Relaxed structures from a DFT study of the gas-phase oxidative addition Ru(CH2CHCH2)2 + CH4 → RuH(CH2CHCH2)2(CH3)

They can include metastable forms and fragments. Learned potentials proposed many of the starting structures.

A free molecule (7 C, 14 H and 1 Ru atoms, singlet), relaxed in ωB97X-D3(BJ):
22
pbc="F F F"
Ru -0.121 0.131 -0.313
C 1.658 0.688 -1.405
H 1.313 1.447 -2.118
H 2.321 -0.068 -1.834
C 1.833 1.045 -0.043
H 2.521 0.474 0.587
C 0.879 1.883 0.556
H 0.912 2.052 1.635
H 0.418 2.691 -0.031
C -1.749 0.65 1.068
H -2.257 1.44 0.496
H -1.56 0.883 2.119
C -1.879 -0.69 0.669
H -1.671 -1.489 1.387
C -1.928 -0.981 -0.719
H -2.505 -0.325 -1.384
H -1.895 -2.028 -1.032
C 0.804 -1.555 0.409
H 0.202 -2.463 0.236
H 1.784 -1.725 -0.067
H 0.962 -1.448 1.498
H -0.041 -0.612 -1.712

The reactants' complex (7 C, 14 H and 1 Ru atoms, singlet), relaxed in ωB97X-D3(BJ):
22
pbc="F F F"
Ru -0.011 0.197 -0.08
C -1.366 1.84 0.209
H -0.887 2.651 -0.362
H -1.744 2.134 1.193
C -1.975 0.773 -0.5
H -2.766 0.176 -0.035
C -1.319 0.322 -1.692
H -0.922 1.059 -2.405
H -1.702 -0.587 -2.171
C 1.296 -1.051 -1.278
H 2.34 -0.745 -1.417
H 0.765 -1.289 -2.204
C 0.947 -1.671 -0.059
H 1.696 -1.797 0.732
C -0.454 -1.804 0.243
H -0.719 -2.125 1.257
H -1.137 -2.185 -0.528
C 1.593 0.823 1.809
H 0.61 0.287 1.858
H 1.482 1.748 2.388
H 1.923 1.078 0.785
H 2.35 0.166 2.258
